First-principles data

SnGeSb4Se8 (P2/m) by revPBE → calculated band gap 0.00 eV